PBEsol on HSE06 geometries predicts that the model's 5 In atoms bonded to six O in the amorphous InGaZn4O7 in a stack of a-HfO2/a-InGaZn4O7 stack (remark: atoms' shifts narrowly missed their lab check; one small model of the interface) has a mean initial-state In 3d binding-energy shift (relative to the mean line inside the amorphous InGaZn4O7) of -0.05 eV, a lowest initial-state In 3d binding-energy shift (relative to the mean line inside the amorphous InGaZn4O7) of -0.40 eV and a highest initial-state In 3d binding-energy shift (relative to the mean line inside the amorphous InGaZn4O7) of 0.23 eV.